Computed values

monoclinic ZrO₂ (P2₁/c), Ir_{Zr} defect, net spin 4 μB at charge +3 and 3 μB at charge +2 | DD-r2SCAN (remark: the spin is unsure; the host also self-traps holes; such values missed their lab check) | vertical optical transition energy for hole ionization at q = +3 1.95 eV
baddeleyite-type HfO₂, Ca_{Hf}-v_{O}, on the O site with 3 Hf neighbours at a mean 2.08 Å, net spin 1 μB at charge +1 and 0 μB at charge 0 | DFT (r2SCAN) (remark: one charge is never the lowest (negative U); one charge would lose its carrier to a band; the host also self-traps holes; such energies were too low in their lab check) | vertical optical transition energy for hole ionization at q = +1 0.88 eV